DFT results

Compound  Symmetry  Functional  Remark  Result
HfN3Ti2  #164  PBEsol  -  c33 491.1 GPa; c44 213.5 GPa; Poisson's ratio (Hill) 0.234; longitudinal sound velocity vl (polycrystalline) 7.808 km s⁻¹; transverse wave speed cT in a polycrystalline solid 4.603 km s⁻¹; Debye temperature derived from elastic moduli 704.4 K
ReSTe  #186  PBE+D3(BJ)  -  c33 69.42 GPa; c44 21.57 GPa; Poisson's ratio (Hill) 0.257
Ta2NbN3  P-62c  PBE  -  c33 643.0 GPa; c44 180.7 GPa; Poisson's ratio (Hill) 0.251; longitudinal sound velocity vl (polycrystalline) 6.712 km s⁻¹; transverse wave speed cT in a polycrystalline solid 3.872 km s⁻¹; Debye temperature derived from elastic moduli 566.5 K
Hf4N5Ti  #139  PBEsol  -  c33 593.9 GPa; c44 134.9 GPa; Poisson's ratio (Hill) 0.241; longitudinal sound velocity vl (polycrystalline) 6.438 km s⁻¹; transverse wave speed cT in a polycrystalline solid 3.762 km s⁻¹; Debye temperature derived from elastic moduli 557.5 K
CGeSi4  #156  PBEsol  -  c33 248.2 GPa; c44 54.36 GPa; Poisson's ratio (Hill) 0.275; Vickers hardness (empirical model) 7.728 GPa; longitudinal sound velocity vl (polycrystalline) 7.158 km s⁻¹; transverse wave speed cT in a polycrystalline solid 3.987 km s⁻¹
NbW2MoS8  P-6m2  GFN1-xTB (tight binding)  doubtful: it relaxed to a cell whose proportions differ from the given one's by over 8%  c33 88.37 GPa; c44 7.22 GPa; Poisson's ratio (Hill) 0.299
N3TiVZr  #156  PBEsol  -  c33 481.2 GPa; c44 214.7 GPa; Poisson's ratio (Hill) 0.253; longitudinal sound velocity vl (polycrystalline) 8.957 km s⁻¹; transverse wave speed cT in a polycrystalline solid 5.151 km s⁻¹; Debye temperature derived from elastic moduli 795.3 K
N3Sc2V  #164  PBE  -  c33 477.2 GPa; c44 172.5 GPa; Poisson's ratio (Hill) 0.206; longitudinal sound velocity vl (polycrystalline) 9.715 km s⁻¹; transverse wave speed cT in a polycrystalline solid 5.914 km s⁻¹; Debye temperature derived from elastic moduli 892.2 K
C4MoSi3  #156  PBEsol  -  c33 512.3 GPa; c44 108.3 GPa; Poisson's ratio (Hill) 0.238; longitudinal sound velocity vl (polycrystalline) 9.770 km s⁻¹; transverse wave speed cT in a polycrystalline solid 5.730 km s⁻¹; Debye temperature derived from elastic moduli 852.5 K
Mg2SeTe3Zn2  #160  PBEsol  -  c33 80.95 GPa; c44 13.48 GPa; ω_max(Γ) of the simulation cell 312.9 cm^-1; Poisson's ratio (Hill) 0.333; longitudinal sound velocity vl (polycrystalline) 3.776 km s⁻¹; transverse wave speed cT in a polycrystalline solid 1.890 km s⁻¹
InAlO3  R-3c  PBEsol  -  c33 304.4 GPa; c44 93.04 GPa; ω_max(Γ) of the simulation cell 702.8 cm^-1; Poisson's ratio (Hill) 0.328; longitudinal sound velocity vl (polycrystalline) 6.867 km s⁻¹; transverse wave speed cT in a polycrystalline solid 3.474 km s⁻¹
In2SeS  P63mc  rVV10  -  c33 40.58 GPa; c44 8.10 GPa; Poisson's ratio (Hill) 0.296